{"formula": "tetragonal Sr₃Co₂Se₅Cl₂", "sg": "No. 139", "xc": "rev-vdW-DF2", "volume [Å³/atom]": 24}
{"formula": "trigonal ordered In₀.₂₅Ga₀.₇₅Te₀.₂₅Se₀.₇₅", "sg": "No. 156", "case": "+2% equibiaxial strain in (0001)", "xc": "PBE+D3(BJ)", "lattice constant a [Å]": 3.985, "lattice constant c [Å]": 16.04, "density [g/cm³]": 5.185, "mean distance to the nearest neighbour [Å]": 2.562, "shortest distance from Te to its first shell of neighbours [Å]": 2.783, "longest distance from Te to its first shell of neighbours [Å]": 2.783}
{"formula": "orthorhombic MnFeCoPd", "sg": "No. 38", "xc": "PBE", "density of states within about 0.2 eV of the Fermi level [states/eV per atom]": 0.870, "spin polarisation near the Fermi level [%]": -60.60, "largest spin moment on one atom [μB]": 3.476}
{"formula": "tetragonal V₂Se₅", "sg": "No. 139", "case": "under 2 GPa", "xc": "PBEsol", "density of states within about 0.2 eV of the Fermi level [states/eV per atom]": 0.711}
{"formula": "rhombohedral Ti₂CN", "sg": "No. 166", "case": "uniaxial [11̄00] strain of +4.5%, laterally clamped", "xc": "PBE", "mean distance to the nearest neighbour [Å]": 2.162, "shortest distance from N to its first shell of neighbours [Å]": 2.165, "longest distance from N to its first shell of neighbours [Å]": 2.228}
{"formula": "tetragonal Hf₂Ta₃Nb₂C₇", "sg": "No. 107", "xc": "PBEsol", "density of states within about 0.4 eV of the Fermi level [states/eV per atom]": 0.296}
{"formula": "TiGe2TaO6", "sg": "Fm-3m", "xc": "SevenNet-l3i5 (machine-learned potential)", "remark": "without LO-TO splitting", "highest zone-center phonon [cm-1]": 873}
{"formula": "monoclinic ordered Cd₀.₇₅Zn₀.₂₅Se", "sg": "No. 4", "case": "+1% [001] uniaxial strain", "xc": "r2SCAN", "calculated smallest direct gap [eV]": 1.221}
{"formula": "PdGe", "sg": "P63/mmc", "xc": "vdW-DF-C09", "remark": "doubtful: it relaxed to a cell whose proportions differ from the given one's by over 8%; without LO-TO splitting", "highest zone-center phonon [cm-1]": 213}
{"formula": "Sr3Hf2SnO9", "sg": "P-3m1", "case": "-1.6% biaxial strain in the (0001) plane", "xc": "WC", "hole mass (harmonic mean over directions) [m_e]": 1.173}
{"formula": "monoclinic ScTaO₄", "sg": "No. 15", "xc": "PBEsol", "mean distance from the Sc site to its 8 nearest neighbours [Å]": 2.230}
{"formula": "cubic CuCoAl₂", "sg": "No. 225", "xc": "PET-OMat-S (machine-learned potential)", "shear modulus (Hill average) [GPa]": 61.29, "Young's modulus (Hill average) [GPa]": 161.2, "elastic constant C11 [GPa]": 180.0, "elastic constant C12 [GPa]": 127.4, "elastic constant C44 [GPa]": 106.8, "Poisson's ratio (Hill average)": 0.315}
{"formula": "tetragonal BaAl₄", "sg": "No. 139", "xc": "r2SCAN", "volume [Å³/atom]": 24}
{"formula": "karrooite (MgTi₂O₅)", "sg": "No. 63", "case": "+2% biaxial strain parallel to (001), zero out-of-plane strain", "xc": "rigid-ion Morse (force field)", "energy relative to the unstrained cell [meV/atom]": 11.41, "mean in-plane stress, positive in tension [GPa]": 7.409}
{"formula": "triclinic ordered HfSnSe₀.₅S₃.₅", "sg": "No. 1", "case": "+1% equibiaxial strain in (001)", "xc": "PBEsol", "remark": "doubtful: the gap is so narrow that the bands may be inverted", "electron effective mass [m_e]": 0.49}
{"formula": "tetragonal Hf₂WSiO₈", "sg": "No. 119", "xc": "PET-OMat-S (machine-learned potential)", "volume [Å³/atom]": 12}
{"formula": "monoclinic W₂MoS₆", "sg": "No. 8", "case": "-1.2% equibiaxial strain in (001)", "xc": "GFN1-xTB (tight binding)", "electron effective mass [m_e]": 0.83}
{"formula": "In₆TeS₅", "case": "nanosheet, uniaxially strained by -1.5% along a shortest lattice vector", "xc": "PBEsol", "electron effective mass [m_e]": 0.23}
{"formula": "Fe7Pt", "sg": "Im-3m", "xc": "PBE", "density of states within about 0.2 eV of the Fermi level [states/eV per atom]": 0.830, "spin polarisation near the Fermi level [%]": 3.96, "largest spin moment on one atom [μB]": 2.537}
{"formula": "monoclinic In₂AlBN₄", "sg": "No. 8", "xc": "r2SCAN", "formation energy [eV/atom]": -0.4}
{"formula": "orthorhombic Si₂GeO₆", "sg": "No. 21", "case": "+1% equibiaxial strain in (001)", "xc": "rigid-ion Morse (force field)", "energy relative to the unstrained cell [meV/atom]": 1.206, "mean in-plane stress, positive in tension [GPa]": 1.292}
{"formula": "wurtzite MgTe", "sg": "P63mc", "case": "-2.4% biaxial strain in the (0001) plane", "xc": "PBE", "energy relative to the unstrained cell [meV/atom]": 7.700, "mean in-plane stress, positive in tension [GPa]": -1.516}
{"formula": "RuTl3", "sg": "P42/mnm", "xc": "PBEsol", "remark": "without LO-TO splitting", "highest zone-center phonon [cm-1]": 212}
{"formula": "monoclinic ordered In₀.₂Ga₀.₆Al₀.₂N", "sg": "No. 8", "case": "+2% [100] uniaxial strain", "xc": "PBE", "electron effective mass [m_e]": 0.14}
{"formula": "tetragonal PbTiO₂S", "sg": "No. 123", "xc": "PBEsol", "formation energy [eV/atom]": -1.9}
{"formula": "orthorhombic ordered Ge₀.₃₇₅Si₀.₆₂₅", "sg": "No. 25", "case": "+1.5% equibiaxial strain in (001)", "xc": "GFN1-xTB (tight binding)", "lowest optical phonon at the zone centre (negative if imaginary) [cm⁻¹]": 82.42}
{"formula": "CaI₂", "case": "nanosheet", "xc": "PBEsol", "calculated smallest direct gap [eV]": 4.368}
{"formula": "orthorhombic Ti₄CN₃", "sg": "No. 47", "case": "+3% equibiaxial strain in (001)", "xc": "MACE-MPA-0 (machine-learned potential)", "volume [Å³/atom]": 10}
{"formula": "hexagonal SnFe₃Ge₂", "sg": "No. 187", "case": "FM spin arrangement", "xc": "PBEsol", "density of states within about 0.4 eV of the Fermi level [states/eV per atom]": 0.811, "spin polarisation near the Fermi level [%]": -46.55, "largest spin moment on one atom [μB]": 1.478}
{"formula": "orthorhombic TaVO₅", "sg": "No. 63", "case": "under 4 GPa", "xc": "PBE0", "calculated smallest direct gap [eV]": 3.292}
{"formula": "orthorhombic CoCuInSb", "sg": "No. 31", "xc": "PBE", "lattice constant a [Å]": 3.988, "lattice constant b [Å]": 5.101, "lattice constant c [Å]": 7.126, "density [g/cm³]": 8.225, "mean distance to the nearest neighbour [Å]": 2.550, "shortest distance from Sb to its first shell of neighbours [Å]": 2.574}
{"formula": "hexagonal ordered Hf₀.₅Zr₀.₅N", "sg": "No. 187", "case": "-1.2% equibiaxial strain in (0001)", "xc": "PBEsol", "volume [Å³/atom]": 11}